Calculated properties

TiTaC$_2$ (space group R-3m, no. 166) was studied in DFT (r2SCAN), where its heat of formation equals -0.90 eV per atom.
PdIn$_{24}$As$_7$Se$_{24}$ (space group P1, no. 1) was studied in hybrid DFT (HSE06), where its calculated bandgap equals 0.40 eV.
Within r2SCANh, TlGa$_7$Al$_{24}$N$_{32}$ (space group Cm, no. 8) is found to have a heat of formation of -1.34 eV per atom.
The (110) surface of TaCu (space group P4/nmm) was studied in r2SCAN+rVV10, where its work function equals 4.88 eV.